Computed values

Formula  Theory  Remark  log10 of the forward rate constant in s⁻¹ at 200 °C  log10 of the forward rate constant in s⁻¹ at 300 °C  log10 of the forward rate constant in s⁻¹ at 400 °C
reaction RhCp(CO)2* → RhCp(CO)* + CO* on Rh(211)  harmonic transition-state theory on optB88-vdW//rev-vdW-DF2  the same calculation in rev-vdW-DF2 missed its lab check on barriers; a bond is so stretched that an adsorbate may be little more than its pieces; the path may not begin at the reactant's pose; it probably has a faster way to split  11.3  11.6  11.8